We ran PBEsol (partly with r2SCAN force constants) + T-matrix and Boltzmann transport on N on O's site in beta-Ga2O3 (C2/m) (threefold (two tetrahedral Ga neighbors) O site, charge -1, no free-carrier scattering, 1e20 defects/cm³) (remark: the same calculation in r2SCAN missed its lab check on dopants that give free carriers; the longest shear waves are probably too slow) and found that its mean rate of pure mass-difference scattering of phonons by defects at 1 THz is 6.8e-05 ns⁻¹.
We ran detailed balance with unit sticking on RPBE//rev-vdW-DF2 on the HCN adsorbate on Ni(111) (remark: the same calculation in rev-vdW-DF2 missed its lab check on binding energies) and found that its lg(k_des/s⁻¹) at T = 200 °C is 8.3, its lg(k_des/s⁻¹) at T = 300 °C is 9.8 and its lg(k_des/s⁻¹) at T = 400 °C is 10.8.
When polar orthorhombic (Pca21) ZrO2 with Ce on 6.25% of the cation sites ((111) film at +1% biaxial strain, one quasi-random Zr30Ce2O64 cell) is calculated with r2SCAN+rVV10, the density ρ is 6.027 g cm⁻³ and the effective polar phonon wavenumber is 288 cm^-1.
When gaseous SbBr⁺ (doublet, cation of: antimony monobromide) is calculated with ωB97X-D3(BJ), the r(Sb-Br) is 2.357 angstrom.